Relaxed structures from a DFT study of Cu on Zn's site at the threading edge (a-type) dislocation in ZnO (P63mc)

They can include metastable forms and reference structures, such as a clean host or a free molecule. Learned potentials proposed many of the starting structures, and made any amorphous part.

The defect in the dipole's cell (CuO340Zn339, net moment 1 μB), relaxed in r2SCAN:
680
Lattice="27.3351 0 0 1.646 28.0585 -0.0001 0 0 10.4225" pbc="T T T"
Zn 6.297 9.128 0.003
Zn 7.691 17.752 -0.001
Zn 22.915 25.505 0.004
Zn 19.529 25.582 0.001
Zn 26.314 25.583 0.001
O 12.022 8.912 1.946
O 6.263 9.177 1.947
O 9.192 9.278 1.928
O 4.63 11.919 1.949
O 10.801 12.021 1.942
O 21.369 14.153 1.939
O 24.421 14.171 1.939
O 18.36 14.372 1.948
O 27.42 14.427 1.949
O 22.894 16.967 1.914
O 19.949 17.2 1.938
O 25.837 17.235 1.939
O 21.583 20.088 1.894
O 24.206 20.094 1.89
O 19.59 0.185 1.986
O 22.964 0.175 1.987
O 16.202 0.292 1.985
O 26.368 0.259 1.986
O 2.492 0.444 1.985
O 12.767 0.492 1.985
O 5.94 0.624 1.989
O 9.344 0.643 1.989
O 17.915 2.947 1.979
O 21.284 2.889 1.98
O 24.658 2.911 1.98
O 0.732 3.015 1.982
O 14.522 3.081 1.98
O 4.187 3.214 1.986
O 11.083 3.297 1.987
O 7.645 3.44 2
O 22.962 5.628 1.973
O 19.634 5.654 1.972
O 26.306 5.679 1.974
O 2.355 5.816 1.976
O 16.298 5.752 1.971
O 12.921 5.92 1.972
O 5.806 6.096 1.988
O 9.454 6.228 1.991
O 21.329 8.446 1.963
O 18.158 8.536 1.961
O 24.516 8.458 1.963
O 27.673 8.577 1.963
O 15.041 8.701 1.958
O 3.402 8.794 1.958
O 19.807 11.348 1.954
O 22.903 11.284 1.954
O 25.99 11.378 1.955
O 16.759 11.537 1.955
O 1.678 11.611 1.955
O 13.751 11.748 1.951
O 7.692 12.106 1.95
O 15.355 14.59 1.952
O 3.07 14.703 1.954
O 12.355 14.808 1.952
O 6.13 14.891 1.958
O 9.263 14.924 1.957
O 16.958 17.431 1.952
O 1.491 17.503 1.954
O 13.931 17.612 1.958
O 4.554 17.68 1.962
O 10.834 17.729 1.961
O 7.688 17.753 1.963
O 18.689 20.256 1.954
O 27.111 20.293 1.955
O 2.874 20.441 1.962
O 15.62 20.396 1.959
O 6.056 20.526 1.966
O 9.269 20.546 1.967
O 12.469 20.499 1.964
O 21.215 22.757 1.977
O 24.611 22.764 1.976
O 17.71 22.994 1.981
O 28.137 23.013 1.983
O 4.231 23.183 1.977
O 14.308 23.167 1.976
O 7.603 23.263 1.976
O 10.953 23.257 1.975
O 22.916 25.498 1.995
O 19.542 25.556 1.995
O 26.301 25.551 1.995
O 2.44 25.754 1.983
O 16.094 25.767 1.983
O 5.884 25.921 1.983
O 12.677 25.929 1.982
O 9.285 25.981 1.983
Cu 22.903 21.571 2.199
Zn 19.585 2.067 2.599
Zn 22.975 2.056 2.6
Zn 26.384 2.145 2.599
Zn 16.188 2.179 2.597
Zn 2.502 2.329 2.599
Zn 12.757 2.382 2.597
Zn 5.963 2.519 2.601
Zn 9.337 2.538 2.601
Zn 17.943 4.822 2.596
Zn 21.29 4.763 2.598
Zn 24.643 4.785 2.599
Zn 0.689 4.89 2.599
Zn 14.574 4.958 2.593
Zn 4.13 5.087 2.601
Zn 11.138 5.174 2.601
Zn 7.647 5.343 2.605
Zn 19.717 7.519 2.599
Zn 22.925 7.494 2.6
Zn 26.129 7.539 2.601
Zn 1.944 7.649 2.6
Zn 16.547 7.607 2.597
Zn 13.45 7.735 2.593
Zn 4.985 7.831 2.601
Zn 10.459 7.922 2.593
Zn 21.335 10.303 2.598
Zn 24.476 10.314 2.599
Zn 18.221 10.392 2.597
Zn 27.581 10.431 2.598
Zn 3.27 10.647 2.592
Zn 15.176 10.557 2.592
Zn 12.171 10.761 2.584
Zn 6.217 11.013 2.608
Zn 9.228 11.101 2.6
Zn 22.901 13.13 2.591
Zn 19.794 13.195 2.59
Zn 26.005 13.226 2.591
Zn 16.777 13.393 2.588
Zn 1.679 13.467 2.589
Zn 13.774 13.604 2.587
Zn 4.663 13.764 2.599
Zn 7.707 13.942 2.606
Zn 10.774 13.86 2.598
Zn 21.347 15.985 2.579
Zn 24.454 16.003 2.579
Zn 18.366 16.224 2.584
Zn 27.432 16.279 2.586
Zn 15.377 16.448 2.589
Zn 3.084 16.555 2.597
Zn 6.144 16.74 2.604
Zn 12.345 16.657 2.596
Zn 9.255 16.773 2.603
Zn 22.901 18.772 2.56
Zn 20.064 19.036 2.585
Zn 25.737 19.073 2.586
Zn 17.101 19.287 2.589
Zn 1.376 19.358 2.594
Zn 4.488 19.538 2.597
Zn 14.015 19.47 2.592
Zn 7.668 19.613 2.599
Zn 10.858 19.587 2.597
Zn 19.405 22.021 2.563
Zn 26.429 22.063 2.565
Zn 15.97 22.238 2.579
Zn 2.553 22.286 2.582
Zn 5.935 22.39 2.591
Zn 9.277 22.413 2.594
Zn 12.611 22.361 2.59
Zn 21.227 24.629 2.599
Zn 24.607 24.636 2.598
Zn 17.766 24.867 2.594
Zn 28.086 24.885 2.595
Zn 14.347 25.041 2.594
Zn 4.201 25.057 2.595
Zn 7.599 25.136 2.598
Zn 10.97 25.13 2.598
Zn 19.519 27.449 2.598
Zn 22.919 27.382 2.602
Zn 26.327 27.443 2.599
Zn 2.45 27.638 2.598
Zn 16.084 27.653 2.597
Zn 5.902 27.806 2.598
Zn 12.669 27.814 2.598
Zn 9.293 27.863 2.602
Zn 7.762 8.344 2.771
O 10.486 7.917 4.545
O 9.213 11.057 4.547
O 21.341 15.969 4.531
O 24.466 15.987 4.532
O 18.361 16.21 4.549
O 22.905 18.746 4.489
O 20.069 19.026 4.538
O 25.74 19.065 4.541
O 19.587 2.081 4.588
O 22.975 2.072 4.589
O 16.188 2.198 4.587
O 26.385 2.169 4.588
O 2.501 2.354 4.59
O 12.754 2.399 4.589
O 5.957 2.524 4.596
O 9.337 2.541 4.595
O 17.947 4.834 4.578
O 21.292 4.775 4.579
O 24.643 4.801 4.58
O 0.688 4.91 4.581
O 14.577 4.972 4.579
O 4.129 5.105 4.588
O 11.129 5.191 4.589
O 7.631 5.307 4.605
O 19.72 7.523 4.567
O 22.926 7.5 4.568
O 26.129 7.545 4.567
O 16.554 7.606 4.563
O 1.945 7.654 4.563
O 13.462 7.731 4.556
O 4.989 7.832 4.559
O 7.79 8.037 4.611
O 21.335 10.3 4.562
O 24.48 10.311 4.562
O 18.218 10.385 4.561
O 27.59 10.424 4.562
O 15.172 10.546 4.559
O 3.283 10.642 4.559
O 12.167 10.761 4.551
O 6.245 10.956 4.559
O 22.904 13.122 4.551
O 19.787 13.184 4.552
O 26.018 13.214 4.553
O 16.766 13.38 4.556
O 1.696 13.455 4.558
O 13.762 13.594 4.557
O 4.683 13.739 4.561
O 10.76 13.841 4.556
O 7.71 13.917 4.561
O 27.442 16.266 4.551
O 15.371 16.436 4.561
O 3.096 16.539 4.564
O 12.336 16.645 4.564
O 6.15 16.726 4.567
O 9.252 16.761 4.567
O 1.377 19.345 4.565
O 17.105 19.274 4.563
O 4.489 19.529 4.571
O 14.014 19.46 4.568
O 7.667 19.607 4.573
O 10.856 19.581 4.572
O 19.377 22.032 4.585
O 26.461 22.077 4.584
O 15.959 22.241 4.58
O 2.565 22.292 4.581
O 5.937 22.396 4.581
O 9.276 22.418 4.58
O 12.607 22.364 4.579
O 21.211 24.642 4.606
O 24.625 24.653 4.604
O 17.761 24.884 4.59
O 28.092 24.908 4.59
O 4.201 25.077 4.587
O 10.968 25.144 4.586
O 14.346 25.056 4.586
O 7.598 25.152 4.586
O 22.92 27.39 4.598
O 19.516 27.468 4.594
O 26.331 27.467 4.594
O 2.452 27.665 4.59
O 16.082 27.673 4.589
O 5.9 27.825 4.59
O 12.668 27.828 4.59
O 9.292 27.877 4.591
O 22.914 21.666 4.844
Zn 9.393 6.287 5.144
Zn 19.588 0.2 5.208
Zn 22.964 0.191 5.209
Zn 16.198 0.313 5.202
Zn 26.37 0.285 5.203
Zn 2.494 0.469 5.203
Zn 12.765 0.514 5.201
Zn 5.941 0.636 5.204
Zn 9.346 0.654 5.203
Zn 21.282 2.904 5.203
Zn 24.658 2.928 5.202
Zn 0.733 3.037 5.199
Zn 17.914 2.961 5.2
Zn 14.518 3.099 5.195
Zn 4.191 3.234 5.198
Zn 11.078 3.321 5.194
Zn 7.648 3.424 5.199
Zn 22.961 5.635 5.197
Zn 19.631 5.659 5.195
Zn 26.309 5.686 5.193
Zn 2.368 5.823 5.181
Zn 16.29 5.755 5.185
Zn 12.898 5.925 5.167
Zn 5.837 6.113 5.161
Zn 21.328 8.442 5.199
Zn 18.159 8.527 5.197
Zn 24.515 8.453 5.2
Zn 27.673 8.568 5.199
Zn 15.049 8.687 5.193
Zn 3.4 8.787 5.197
Zn 12.044 8.908 5.189
Zn 6.296 9.128 5.215
Zn 9.203 9.244 5.198
Zn 19.803 11.337 5.199
Zn 22.904 11.275 5.202
Zn 25.997 11.367 5.201
Zn 16.754 11.524 5.194
Zn 1.686 11.6 5.197
Zn 13.752 11.737 5.193
Zn 4.648 11.895 5.199
Zn 10.796 12.004 5.195
Zn 7.697 12.089 5.207
Zn 21.364 14.139 5.196
Zn 24.43 14.156 5.196
Zn 18.349 14.358 5.19
Zn 27.433 14.414 5.192
Zn 15.346 14.577 5.194
Zn 3.086 14.687 5.199
Zn 12.347 14.795 5.199
Zn 6.137 14.881 5.207
Zn 9.261 14.916 5.206
Zn 22.897 16.945 5.171
Zn 19.943 17.18 5.182
Zn 25.846 17.218 5.184
Zn 16.954 17.419 5.197
Zn 1.499 17.492 5.201
Zn 13.926 17.603 5.203
Zn 4.56 17.675 5.208
Zn 10.832 17.725 5.208
Zn 7.69 17.752 5.21
Zn 21.599 20 5.244
Zn 24.198 20.022 5.239
Zn 18.688 20.25 5.2
Zn 27.116 20.294 5.202
Zn 2.873 20.444 5.208
Zn 15.623 20.395 5.204
Zn 6.055 20.533 5.209
Zn 12.472 20.502 5.207
Zn 9.27 20.552 5.209
Zn 21.195 22.762 5.242
Zn 24.632 22.776 5.243
Zn 17.706 23.008 5.203
Zn 28.142 23.033 5.204
Zn 4.231 23.202 5.205
Zn 14.309 23.181 5.203
Zn 7.603 23.278 5.206
Zn 10.954 23.27 5.205
Zn 22.915 25.499 5.213
Zn 19.534 25.575 5.206
Zn 26.308 25.574 5.206
Zn 2.442 25.781 5.206
Zn 16.091 25.788 5.205
Zn 5.885 25.941 5.205
Zn 12.677 25.946 5.204
Zn 9.286 25.997 5.205
O 9.192 9.278 7.139
O 22.895 16.938 7.116
O 19.934 17.174 7.143
O 25.851 17.211 7.145
O 19.589 0.188 7.198
O 22.964 0.177 7.198
O 16.197 0.299 7.195
O 26.373 0.267 7.196
O 2.494 0.447 7.196
O 12.765 0.494 7.196
O 5.941 0.625 7.2
O 9.343 0.644 7.2
O 17.915 2.948 7.19
O 21.284 2.89 7.191
O 24.659 2.912 7.191
O 0.734 3.018 7.192
O 14.52 3.084 7.19
O 4.188 3.215 7.197
O 11.082 3.298 7.198
O 7.645 3.44 7.211
O 22.962 5.628 7.184
O 19.634 5.654 7.183
O 26.307 5.679 7.185
O 2.356 5.816 7.187
O 16.298 5.752 7.182
O 12.92 5.921 7.183
O 5.807 6.096 7.199
O 9.454 6.228 7.202
O 21.329 8.445 7.173
O 18.157 8.534 7.172
O 24.517 8.456 7.174
O 27.674 8.575 7.173
O 15.041 8.7 7.169
O 3.403 8.793 7.169
O 12.022 8.912 7.157
O 6.263 9.177 7.158
O 19.806 11.344 7.165
O 22.903 11.28 7.164
O 25.992 11.374 7.165
O 16.757 11.533 7.165
O 1.68 11.607 7.166
O 13.75 11.747 7.162
O 4.631 11.918 7.16
O 10.8 12.021 7.152
O 7.692 12.105 7.161
O 21.367 14.144 7.151
O 24.424 14.162 7.152
O 18.354 14.363 7.158
O 27.425 14.418 7.159
O 15.352 14.588 7.163
O 3.073 14.7 7.165
O 12.354 14.807 7.163
O 6.131 14.89 7.168
O 9.262 14.924 7.167
O 16.951 17.428 7.165
O 1.498 17.499 7.167
O 13.926 17.611 7.168
O 4.558 17.679 7.172
O 10.832 17.728 7.172
O 7.689 17.753 7.174
O 21.557 20.044 7.174
O 24.227 20.055 7.174
O 18.663 20.255 7.159
O 27.134 20.291 7.16
O 2.884 20.441 7.172
O 15.608 20.397 7.169
O 6.06 20.527 7.176
O 9.269 20.547 7.177
O 12.465 20.5 7.174
O 21.152 22.78 7.238
O 24.68 22.792 7.236
O 17.691 23 7.19
O 28.158 23.019 7.19
O 4.238 23.185 7.187
O 14.301 23.169 7.186
O 7.605 23.264 7.187
O 10.951 23.258 7.186
O 22.916 25.498 7.206
O 19.527 25.575 7.2
O 26.317 25.572 7.2
O 2.446 25.759 7.195
O 16.089 25.772 7.195
O 5.886 25.923 7.194
O 12.675 25.931 7.193
O 9.285 25.982 7.194
Zn 22.911 21.649 7.687
Zn 19.585 2.069 7.81
Zn 22.974 2.058 7.811
Zn 16.186 2.184 7.808
Zn 26.386 2.15 7.811
Zn 2.503 2.331 7.811
Zn 12.755 2.383 7.809
Zn 5.963 2.52 7.812
Zn 9.336 2.539 7.812
Zn 17.943 4.822 7.807
Zn 21.29 4.763 7.809
Zn 24.643 4.786 7.81
Zn 0.69 4.892 7.81
Zn 14.573 4.96 7.805
Zn 4.131 5.088 7.812
Zn 11.137 5.175 7.812
Zn 7.647 5.344 7.816
Zn 19.717 7.519 7.81
Zn 22.925 7.494 7.811
Zn 26.13 7.539 7.812
Zn 1.945 7.649 7.811
Zn 16.546 7.606 7.808
Zn 13.449 7.735 7.804
Zn 4.986 7.83 7.812
Zn 10.459 7.922 7.804
Zn 21.335 10.301 7.809
Zn 24.476 10.312 7.81
Zn 18.219 10.389 7.808
Zn 27.583 10.429 7.809
Zn 3.272 10.646 7.803
Zn 15.174 10.555 7.804
Zn 12.17 10.76 7.795
Zn 6.218 11.012 7.819
Zn 9.228 11.1 7.811
Zn 22.901 13.126 7.801
Zn 19.79 13.19 7.801
Zn 26.009 13.221 7.801
Zn 16.772 13.389 7.8
Zn 1.684 13.462 7.8
Zn 13.771 13.602 7.798
Zn 4.666 13.763 7.81
Zn 7.708 13.941 7.818
Zn 10.773 13.859 7.809
Zn 21.341 15.978 7.789
Zn 24.46 15.996 7.79
Zn 18.353 16.213 7.796
Zn 27.444 16.268 7.797
Zn 15.37 16.445 7.801
Zn 3.091 16.552 7.808
Zn 6.147 16.739 7.815
Zn 12.342 16.656 7.808
Zn 9.255 16.772 7.815
Zn 22.898 18.744 7.75
Zn 20.033 19.012 7.785
Zn 25.766 19.051 7.788
Zn 17.086 19.285 7.801
Zn 1.39 19.355 7.805
Zn 4.495 19.537 7.808
Zn 14.007 19.468 7.804
Zn 7.669 19.612 7.81
Zn 10.856 19.587 7.808
Zn 19.376 22.016 7.77
Zn 26.463 22.061 7.773
Zn 15.96 22.238 7.789
Zn 2.564 22.286 7.792
Zn 5.938 22.39 7.802
Zn 9.277 22.413 7.805
Zn 12.607 22.361 7.8
Zn 21.206 24.656 7.806
Zn 24.629 24.666 7.806
Zn 17.762 24.87 7.804
Zn 28.091 24.889 7.805
Zn 14.345 25.043 7.805
Zn 4.203 25.059 7.806
Zn 7.599 25.137 7.809
Zn 10.969 25.131 7.809
Zn 22.919 27.384 7.811
Zn 19.513 27.461 7.81
Zn 26.333 27.456 7.811
Zn 2.453 27.642 7.809
Zn 16.082 27.657 7.808
Zn 5.903 27.807 7.81
Zn 12.668 27.816 7.809
Zn 9.293 27.864 7.813
Zn 7.763 8.343 7.981
O 21.339 15.964 9.745
O 24.468 15.982 9.746
O 22.904 18.722 9.697
O 20.033 19.004 9.748
O 19.587 2.083 9.799
O 22.975 2.074 9.8
O 16.188 2.199 9.798
O 26.385 2.171 9.799
O 2.501 2.354 9.801
O 12.754 2.399 9.801
O 5.957 2.525 9.807
O 9.337 2.541 9.807
O 17.947 4.834 9.789
O 21.292 4.776 9.79
O 24.643 4.802 9.791
O 0.688 4.911 9.793
O 14.576 4.972 9.79
O 4.129 5.105 9.8
O 11.129 5.191 9.801
O 7.631 5.307 9.817
O 19.72 7.522 9.778
O 22.926 7.499 9.78
O 26.129 7.545 9.779
O 16.554 7.606 9.774
O 1.946 7.653 9.775
O 13.461 7.731 9.768
O 4.989 7.832 9.77
O 10.486 7.917 9.757
O 7.79 8.036 9.823
O 21.335 10.299 9.773
O 24.481 10.309 9.774
O 18.216 10.383 9.772
O 27.591 10.423 9.773
O 15.171 10.545 9.771
O 3.284 10.641 9.771
O 12.167 10.761 9.762
O 6.245 10.956 9.77
O 9.213 11.057 9.758
O 22.904 13.118 9.762
O 19.784 13.181 9.763
O 26.021 13.211 9.764
O 16.762 13.376 9.768
O 1.699 13.452 9.769
O 13.76 13.593 9.769
O 4.685 13.738 9.772
O 10.76 13.841 9.768
O 7.711 13.917 9.772
O 18.353 16.202 9.763
O 27.449 16.259 9.765
O 15.366 16.434 9.772
O 3.1 16.537 9.775
O 12.335 16.644 9.775
O 6.152 16.725 9.779
O 9.252 16.76 9.778
O 25.771 19.046 9.751
O 1.388 19.344 9.778
O 17.092 19.273 9.776
O 4.493 19.528 9.783
O 14.008 19.459 9.78
O 7.668 19.607 9.784
O 10.854 19.58 9.783
O 22.918 21.667 9.8
O 19.361 22.022 9.801
O 26.479 22.069 9.801
O 15.954 22.241 9.792
O 2.569 22.292 9.793
O 5.938 22.396 9.792
O 9.275 22.418 9.792
O 12.605 22.365 9.791
O 21.208 24.656 9.817
O 24.629 24.669 9.816
O 17.762 24.884 9.802
O 28.092 24.908 9.803
O 4.202 25.077 9.798
O 10.968 25.144 9.797
O 14.345 25.056 9.797
O 7.598 25.152 9.798
O 22.92 27.393 9.808
O 19.515 27.472 9.807
O 26.333 27.471 9.807
O 2.452 27.666 9.802
O 16.082 27.674 9.801
O 5.9 27.825 9.802
O 12.668 27.829 9.801
O 9.292 27.878 9.803
Zn 19.589 0.202 10.419
Zn 22.963 0.193 10.419
Zn 16.197 0.316 10.415
Zn 26.372 0.288 10.416
Zn 2.495 0.47 10.415
Zn 12.764 0.514 10.413
Zn 5.941 0.636 10.415
Zn 9.346 0.654 10.414
Zn 21.282 2.904 10.415
Zn 24.658 2.929 10.414
Zn 0.734 3.038 10.411
Zn 17.913 2.962 10.412
Zn 14.517 3.1 10.407
Zn 4.191 3.234 10.409
Zn 11.077 3.321 10.405
Zn 7.648 3.424 10.41
Zn 22.961 5.634 10.408
Zn 19.631 5.659 10.406
Zn 26.309 5.686 10.404
Zn 2.368 5.823 10.392
Zn 16.29 5.754 10.397
Zn 12.897 5.925 10.379
Zn 5.838 6.113 10.373
Zn 9.393 6.287 10.356
Zn 21.328 8.441 10.411
Zn 18.159 8.526 10.408
Zn 24.515 8.452 10.412
Zn 27.673 8.566 10.411
Zn 15.048 8.686 10.405
Zn 3.401 8.786 10.409
Zn 12.044 8.908 10.401
Zn 9.203 9.244 10.41
Zn 19.801 11.334 10.411
Zn 22.904 11.272 10.413
Zn 25.998 11.364 10.413
Zn 16.753 11.521 10.407
Zn 1.687 11.598 10.409
Zn 13.751 11.736 10.404
Zn 4.649 11.895 10.41
Zn 10.796 12.004 10.406
Zn 7.697 12.089 10.419
Zn 21.362 14.132 10.406
Zn 24.431 14.149 10.406
Zn 18.345 14.351 10.403
Zn 27.436 14.408 10.405
Zn 15.344 14.576 10.405
Zn 3.088 14.686 10.41
Zn 12.346 14.795 10.411
Zn 6.138 14.881 10.419
Zn 9.261 14.915 10.418
Zn 22.897 16.928 10.392
Zn 19.935 17.164 10.398
Zn 25.852 17.204 10.4
Zn 16.949 17.417 10.407
Zn 1.503 17.489 10.411
Zn 13.924 17.602 10.415
Zn 4.562 17.674 10.421
Zn 10.831 17.725 10.42
Zn 21.578 19.968 10.378
Zn 24.211 19.999 10.367
Zn 18.673 20.243 10.417
Zn 27.13 20.286 10.419
Zn 2.881 20.445 10.42
Zn 15.613 20.396 10.416
Zn 6.058 20.533 10.421
Zn 12.468 20.502 10.419
Zn 9.269 20.553 10.421
Zn 21.158 22.773 10.404
Zn 24.672 22.789 10.406
Zn 17.696 23.01 10.418
Zn 28.153 23.036 10.42
Zn 4.234 23.203 10.417
Zn 14.306 23.182 10.415
Zn 7.603 23.279 10.417
Zn 10.953 23.271 10.417
Zn 2.444 25.782 10.417
Zn 16.09 25.789 10.415
Zn 5.885 25.942 10.416
Zn 12.677 25.947 10.415
Zn 9.286 25.998 10.417
